HSE06 gives Ba vacancy in Ba3Sr3Sb2N2 (P63/mmc) a transition level above valence band (+1/-2) of 0.37 eV and a transition level below conduction band (+1/-2) of 0.97 eV.

HSE06 gives the point defect N(Se) in Sc2TeSe2 (#71) a transition level above valence band (0/-1) of 0.00 eV and a transition level below conduction band (0/-1) of 1.34 eV.

r2SCAN+rVV10 with HSE06 band edges predicts that O vacancy in C15H10CdO6 (P2/c) (site 2e at 0 0.51 0.25) (remark: further charges may be stable) has a transition level above valence band (+2/0) of 1.31 eV and a transition level below conduction band (+2/0) of 2.00 eV.

DD-RSH-CAM predicts that the point defect P(W) in 2H-tungsten diselenide (#194) has a transition level above valence band (0/-1) of 0.55 eV and a transition level below conduction band (0/-1) of 0.97 eV.

HSE06 predicts that the point defect Se(Mo) in W2MoSe6 (#187) has a transition level above valence band (+1/0) of 0.17 eV, a transition level below conduction band (+1/0) of 1.36 eV, a transition level above valence band (0/-1) of 0.72 eV, a transition level below conduction band (0/-1) of 0.81 eV, a transition level above valence band (-1/-2) of 1.49 eV and a transition level below conduction band (-1/-2) of 0.04 eV.

HSE06 predicts that the point defect V(B) in takedaite (tricalcium diborate) has a transition level above valence band (+2/+1) of 0.76 eV, a transition level below conduction band (+2/+1) of 6.00 eV, a transition level above valence band (+1/-1) of 2.49 eV, a transition level below conduction band (+1/-1) of 4.26 eV, a transition level above valence band (-1/-3) of 3.20 eV and a transition level below conduction band (-1/-3) of 3.56 eV.

r2SCAN gives the F(i)-As(N) associate in wurtzite gallium(III) nitride (#186) (remark: the host may rearrange around As_N–F_i(+1); As_N–F_i can rearrange into a lower defect) a transition level above valence band (+1/-1) of 0.95 eV.

r2SCAN gives the S(O)-C(O) associate in α-quartz silicon dioxide (remark: C_O–S_O(-1) has rearranged away from the named sites) a transition level above valence band (0/-1) of 3.79 eV.

HSE06 predicts that the point defect Pr(Cd) in Cu2CdGeTe4 (#121) (remark: 4f levels left out) has a transition level above valence band (+1/0) of 0.67 eV and a transition level below conduction band (+1/0) of 0.02 eV.

HSE06 gives the point defect Vac(Bi) in tetragonal scheelite bismuth orthovanadate (#88) a transition level above valence band (+3/+2) of 0.64 eV and a transition level below conduction band (+3/+2) of 2.64 eV.

HSE06 predicts that Al vacancy in Al4SiO8 (C2/m) (site 4i at 0.46 0 0.28) has a transition level above valence band (-2/-3) of 2.62 eV and a transition level below conduction band (-2/-3) of 4.01 eV.

r2SCAN+rVV10 with HSE06 band edges predicts that the point defect B(Sb) in orthorhombic antimony(III) selenide (#62) (4c position, (x, y, z) = (0.03, 0.25, 0.17)) (remark: further charges may be stable) has a transition level above valence band (0/-2) of 1.19 eV and a transition level below conduction band (0/-2) of 0.22 eV.

HSE06 gives the point defect V(Se) in SbAsTeSe2 (#160) (at (0, 0, 0.39), Wyckoff 3a) (remark: further charges may be stable) a transition level above valence band (+2/+1) of 0.48 eV, a transition level below conduction band (+2/+1) of 0.00 eV, a transition level above valence band (+1/0) of 0.48 eV and a transition level below conduction band (+1/0) of 0.00 eV.

DD-RSH-CAM predicts that Se vacancy in Sr2GaAlSe5 (Cmc21) (site 4a at 0 0.28 0.02) (remark: further charges may be stable) has a transition level above valence band (+2/0) of 2.05 eV and a transition level below conduction band (+2/0) of 0.60 eV.

HSE06 predicts that the point defect Gd(Ca) in calcium tungsten oxide (CaWO4) (#88) (remark: further charges may be stable; 4f levels left out) has a transition level above valence band (+1/0) of 4.91 eV and a transition level below conduction band (+1/0) of 0.77 eV.

r2SCAN with HSE06 band edges predicts that the point defect Cu(i) in Cu4Zr7S16 (#160) (remark: Its formation energy is below zero at every Fermi level, so either the crystal takes up this defect in bulk, or a competing phase that would limit it isn't listed) has a transition level above valence band (+1/0) of 1.08 eV and a transition level below conduction band (+1/0) of 0.01 eV.

HSE06 predicts that the point defect N(O) in Ba2LaNbO6 (#12) (8j site at (0.04, 0.27, 0.32)) (remark: further charges may be stable) has a transition level above valence band (+3/+2) of 1.73 eV, a transition level below conduction band (+3/+2) of 2.85 eV, a transition level above valence band (+2/+1) of 1.82 eV, a transition level below conduction band (+2/+1) of 2.77 eV, a transition level above valence band (+1/-1) of 2.07 eV and a transition level below conduction band (+1/-1) of 2.51 eV.

DD-RSH-CAM predicts that the point defect Se(Cd) in ordered Cd0.25Zn0.75Se (#38) (remark: further charges may be stable) has a transition level above valence band (+2/+1) of 0.42 eV, a transition level below conduction band (+2/+1) of 2.19 eV, a transition level above valence band (+1/0) of 0.74 eV, a transition level below conduction band (+1/0) of 1.87 eV, a transition level above valence band (0/-2) of 2.12 eV and a transition level below conduction band (0/-2) of 0.49 eV.

r2SCAN+rVV10 with HSE06 band edges gives the point defect H(i) in ordered CdTe0.25Se0.75 (#25) (remark: further charges may be stable) a transition level above valence band (+1/-1) of 1.17 eV and a transition level below conduction band (+1/-1) of 0.11 eV.

HSE06 gives V on Ge's site in GeSe2 (Fdd2) (site 16b at 0.12 0.14 -0.02) a transition level above valence band (+1/0) of 0.22 eV, a transition level below conduction band (+1/0) of 2.26 eV, a transition level above valence band (0/-1) of 1.32 eV and a transition level below conduction band (0/-1) of 1.17 eV.

r2SCAN+rVV10 with HSE06 band edges gives the point defect Cu(Be) in Cu2BeSiTe4 (#121) a transition level above valence band (0/-1) of 0.04 eV and a transition level below conduction band (0/-1) of 0.78 eV.

DD-RSH-CAM gives the point defect Sb(Bi) in kyawthuite (bismuth antimonate) a transition level above valence band (+2/+1) of 0.13 eV, a transition level below conduction band (+2/+1) of 4.93 eV, a transition level above valence band (+1/0) of 1.24 eV and a transition level below conduction band (+1/0) of 3.82 eV.

r2SCAN with HSE06 band edges gives the point defect Mg(Cu) in CuCdGaS3 (#8) a transition level above valence band (+1/0) of 1.39 eV and a transition level below conduction band (+1/0) of 0.02 eV.

HSE06 predicts that N on Si's site in NaSi (C2/c) (site 8f at 0.06 0.2 0.69) has a transition level above valence band (+1/-1) of 1.24 eV and a transition level below conduction band (+1/-1) of 0.43 eV.

r2SCAN with HSE06 band edges gives the point defect N(O) in Aurivillius-phase SBT (#36) (8b (0.16, 0.32, 0.48)) (remark: further charges may be stable) a transition level above valence band (+3/-1) of 1.86 eV and a transition level below conduction band (+3/-1) of 1.89 eV.

r2SCAN with HSE06 band edges predicts that the point defect V(B) in neodymium metaborate (NdB3O6) (#15) (site multiplicity 4, Wyckoff letter e, coordinates 0 0.78 0.25) (remark: 4f levels left out) has a transition level above valence band (+3/+2) of 0.06 eV, a transition level below conduction band (+3/+2) of 7.33 eV, a transition level above valence band (+2/+1) of 0.50 eV, a transition level below conduction band (+2/+1) of 6.88 eV, a transition level above valence band (-2/-3) of 3.24 eV and a transition level below conduction band (-2/-3) of 4.14 eV.

r2SCAN with HSE06 band edges gives the point defect V(O) in magnesium pyrosulfate (MgS2O7) (#2) (Wyck. 2i, x/a = 0.22, y/b = 0.52, z/c = 0.86) (remark: From another starting structure this defect rearranged the whole cell, so a lower form exists, its energies are upper limits, and its levels may be wrong) a transition level above valence band (+2/+1) of 0.75 eV, a transition level below conduction band (+2/+1) of 7.11 eV, a transition level above valence band (+1/0) of 1.47 eV, a transition level below conduction band (+1/0) of 6.40 eV, a transition level above valence band (0/-1) of 5.03 eV and a transition level below conduction band (0/-1) of 2.83 eV.

r2SCAN with HSE06 band edges predicts that the point defect Cu(Zn) in CuZnGaSe3 (#8) has a transition level above valence band (0/-1) of 0.40 eV and a transition level below conduction band (0/-1) of 0.80 eV.

r2SCAN+rVV10 with HSE06 band edges gives the point defect N(Se) in ordered MgSe0.75S0.25 (#31) (4b (0.25, 0.33, 0.12)) a transition level above valence band (0/-1) of 0.81 eV and a transition level below conduction band (0/-1) of 3.05 eV.

r2SCAN with HSE06 band edges predicts that the point defect Mg(La) in lanthanum disilicate (La2Si2O7) (#1) (at (0.06, 0.53, 0.48), Wyckoff 1a) (remark: further charges may be stable) has a transition level above valence band (0/-1) of 1.17 eV and a transition level below conduction band (0/-1) of 4.99 eV.

HSE06 gives the point defect Li(Sr) in ordered Ba0.8Sr0.2O (#87) a transition level above valence band (+1/-1) of 0.62 eV and a transition level below conduction band (+1/-1) of 2.87 eV.

HSE06 gives the point defect H(i) in BiRhS (#198) a transition level above valence band (+1/0) of 0.94 eV and a transition level below conduction band (+1/0) of 0.00 eV.